compound & space group & functional & remark & result \\
\hline
K$_{2}$Na$_{2}$Sm$_{4}$Nb$_{2}$O$_{13}$ & C2/c & HSE06 & 4f levels left out & calculated energy gap 5.53 eV \\
Ca$_{5}$MgZn intermetallic & P4/mmm & r²SCAN & - & average volume per atom 34.8 A^3/atom \\
Ca$_{2}$BiRhO$_{6}$ (calcium bismuth rhodium oxide) & P2$_{1}$/c & r²SCAN & - & b-axis electron effective mass 2.6 m_0; m$_{e}$* at 3° from a 3.2 m_0; effective electron mass at 3° to the ab-plane normal 4.8 m_0 \\
SrOs2F11 & I4/mcm & r2SCAN shifted to the HSE06 gap & - & calculated optical absorption onset relative to E$_{g}$ 0.02 eV; E$_{onset}$ (direct absorption, α = 10/μm) 0.67 eV; direct absorption coefficient at 589 nm 0.00 per μm; ideal solar cell efficiency η (thickness L = 0.5 μm, direct absorption) 5.4 % \\